crystal & case & theory & remark & result \\
\hline
baddeleyite-type hafnium dioxide & Br substitutional on O (Br$_{\mathrm{O}}$), O site (3 × Hf, 2.04–2.14 Å), q = +3 & r²SCAN & - & mean Bader charge on 2 O atoms at 2.3 Å from the defect centre -1.11 e; atoms-in-molecules (AIM) charge of one hafnium atom 2.4 Å from the defect's center 2.55 e; atoms-in-molecules (AIM) charge of one hafnium atom 2.5 Å from the defect's center 2.59 e; Bader charge of one O atom 2.7 Å from the defect center (lower value of the 2 types at that distance) -1.37 e; O QTAIM charge (single atom, 2.7 Å from the defect centre, higher-valued of 2 site types there) -1.30 e; atoms-in-molecules (AIM) charge of one hafnium atom 2.8 Å from the defect's center 2.63 e \\
α-cristobalite SiO$_2$(101) at a surface chlorine coverage of 4.9 nm⁻² & O atom (bonded to Si and Cl of the surface) of reacted atomic O (turned into ClO (with Cl from the slab, on Si)), adsorbate coverage of 0.61 per nm² & r2SCAN on r2SCAN+rVV10 geometries & other products may be lower & O Bader charge (ground state) -1.05 e \\
hydroxylated α-Al$_2$O$_3$ (0001) facet with bridge-bonded OH at a surface concentration of 15.3/nm² & O atom (in C6H17HfN2O; bonded to H and Hf; accepting an H bond from O) of the adsorbed product of the step O-Hf(NEtMe)3* + H2O → O-Hf(NEtMe)2(OH)* + HNEtMe (earlier: Hf(NEtMe)4 binds at O-H and loses NEtMe as HNEtMe), adsorbate coverage of 0.73 per nm² & r2SCAN on r2SCAN+rVV10 geometries & the product may have lower forms & O Bader charge (ground state) -1.31 e; Bader atomic charge q(O) in the core-hole final state, hole charge counted -0.79 e; number of electrons gained by the adsorbate on core-hole formation from Bader analysis, which overestimates the charge transfer 0.16 \\